Computed values

Ge on Si's site next to interstitial C in diamond cubic Si (space group Fd-3m) (charge -1, spin 1/2, about Cs symmetry, nucleus: C with 3 Si at 1.76 to 1.80 Å, part of the defect, 1.76 Å from the atom with the most spin) was studied in DD-PBE0 on HSE06 geometries, where its Voronoi spin population of the atom equals 0.012 electrons.
Within DD-PBE0 on HSE06 geometries, a vacancy of Sn in rutile SnO2 (space group P42/mnm) (charge -2, spin 1, about Ci symmetry, nucleus: Sn with 6 O at 2.06 to 2.08 Å, 3.57 Å from the atom with the most spin, mean of 2 alike) (remark: this charge is never the stable one) is found to have a Voronoi spin population of the atom of -0.001 electrons.
Within r2SCAN on HSE06 geometries, a Mn atom occupying a Si lattice site in 4H-SiC (space group #186) (4H polytype, charge +1, spin 1, on the hexagonal site of Si, about C3v symmetry, nucleus: Mn with 4 C at 1.91 to 1.92 Å, part of the defect and with the most spin) (remark: may be spin-contaminated) is found to have a Voronoi spin population of the atom of 2.329 electrons.
Within HSE06, an interstitial H atom in zinc-blende SiGe (space group #216) (an ordered alloy, charge 0, spin 1/2, about C3v symmetry, nucleus: Ge with 4 Si at 2.41 to 2.75 Å, with the most spin) (remark: this charge is never the stable one; probably depends on the cell's size; sensitive to the k-mesh) is found to have a Voronoi spin population of the atom of 0.214 electrons, a net s-electron spin within the atom's projector augmented-wave sphere of 0.021 electrons and a p-orbital spin population in the atom's PAW sphere of 0.112 electrons.
Within HSE06, a Sb atom occupying a N lattice site in beta-Si3N4 (space group #176) (charge +1, spin 1/2, on the N site with 3 Si at a mean 1.74 Å, about Cs symmetry, nucleus: Si with 4 N at 1.68 to 1.96 Å, 2.61 Å from the atom with the most spin) (remark: this charge is never the stable one) is found to have a Voronoi spin population of the atom of 0.141 electrons, a net s-electron spin within the atom's projector augmented-wave sphere of 0.001 electrons, a p-orbital spin population in the atom's PAW sphere of 0.026 electrons and a d-projected spin magnetization within the atom's PAW sphere of 0.021 electrons.
Within HSE06, a Ga vacancy in zinc-blende GaAs (charge -1, spin 1, about C3v symmetry, nucleus: As with 3 Ga at 2.43 Å, 3.63 Å from the atom with the most spin) (remark: probably depends on the cell's size) is found to have a Voronoi spin population of the atom of 0.019 electrons, a net s-electron spin within the atom's projector augmented-wave sphere of -0.001 electrons, a p-orbital spin population in the atom's PAW sphere of 0.009 electrons and a d-projected spin magnetization within the atom's PAW sphere of 0.002 electrons.
Within DD-PBE0 on HSE06 geometries, a Sn atom occupying a Si lattice site in α-quartz SiO2 (charge -1, spin 1/2, about C1 symmetry, nucleus: Si with 4 O at 1.57 to 1.63 Å, 3.37 Å from the atom with the most spin) (remark: a lower, rearranged state exists) is found to have a Voronoi spin population of the atom of 0.003 electrons.
Within DD-PBE0 on HSE06 geometries, C on Al's site next to interstitial O in alpha-Al2O3 (space group R-3c) (charge 0, spin 1/2, about C1 symmetry, nucleus: Al with 6 O at 1.80 to 2.02 Å, 1.86 Å from the atom with the most spin) (remark: this charge is never the stable one) is found to have a Voronoi spin population of the atom of -0.004 electrons.
A Ti atom occupying a Si lattice site in sinoite (Si2N2O) (charge -1, spin 1/2, about C1 symmetry, nucleus: Si with 1 O at 1.63 Å and 3 N at 1.67 to 1.74 Å, 3.02 Å from the atom with the most spin) was studied in HSE06, where its Voronoi spin population of the atom equals 0.003 electrons, its net s-electron spin within the atom's projector augmented-wave sphere equals 0.001 electrons and its p-orbital spin population in the atom's PAW sphere equals 0.002 electrons.
Within r2SCAN on HSE06 geometries, Al on Hf's site next to N on O's site in monoclinic HfO2 (space group P21/c) (charge +1, spin 1/2, on the O site with 3 Hf at a mean 2.08 Å, about C1 symmetry, nucleus: Hf with 6 O at 2.06 to 2.24 Å and 1 N at 2.14 Å, 2.14 Å from the atom with the most spin) (remark: this charge is never the stable one) is found to have a Voronoi spin population of the atom of -0.010 electrons.
A Si atom occupying a Ga lattice site neighboring a Ga vacancy in monoclinic Ga2O3 (charge -1, spin 1/2, on the Ga site with 4 O at a mean 1.84 Å and the Ga site with 4 O at a mean 1.84 Å, about Cs symmetry, nucleus: Si with 6 O at 1.74 to 1.86 Å, part of the defect, 3.82 Å from the atom with the most spin) was studied in DD-PBE0 on HSE06 geometries (remark: this charge is never the stable one), where its Voronoi spin population of the atom equals 0.000 electrons.
Within PBEsol on HSE06 geometries, an In vacancy in cubic InP (space group #216) (charge 0, spin 1/2, about Cs symmetry, nucleus: P with 4 In at 2.54 to 2.62 Å, 6.15 Å from the atom with the most spin, mean of 2 alike) (remark: a lower, rearranged state exists; the state is in doubt) is found to have a Voronoi spin population of the atom of 0.031 electrons.
An O vacancy neighboring an O vacancy in HfSiO4 (space group #141) (charge +1, spin 1/2, about C2v symmetry, nucleus: Hf with 6 O at 2.09 to 2.21 Å, 2.93 Å from the atom with the most spin) was studied in HSE06, where its Voronoi spin population of the atom equals 0.096 electrons and its d-projected spin magnetization within the atom's PAW sphere equals 0.066 electrons.
A Ga vacancy neighboring a P vacancy in cubic GaP (charge -1, spin 1/2, about Cs symmetry, nucleus: Ga with 3 P at 2.33 to 2.34 Å, with the most spin, mean of 2 alike) was studied in DD-PBE0 on HSE06 geometries (remark: this charge is never the stable one), where its Voronoi spin population of the atom equals 0.237 electrons.
Within HSE06, an O vacancy in bixbyite Y2O3 (charge +1, spin 1/2, about C1 symmetry, nucleus: Y with 5 O at 2.18 to 2.30 Å, 4.25 Å from the atom with the most spin) is found to have a Voronoi spin population of the atom of 0.201 electrons, a net s-electron spin within the atom's projector augmented-wave sphere of 0.011 electrons, a p-orbital spin population in the atom's PAW sphere of 0.030 electrons, a d-projected spin magnetization within the atom's PAW sphere of 0.052 electrons and a f component of the site's PAW-sphere spin magnetisation of 0.002 electrons.